DFT results

compound; functional; remark; ΔE‡ from the separately adsorbed reactants [eV]
the reaction Mo(OH)* + H* → Mo* + H2O* on Si-terminated Mo5Si3(110); rev-vdW-DF2; "this method missed its lab check; probably too high; only an estimate, as no saddle converged"; 1.93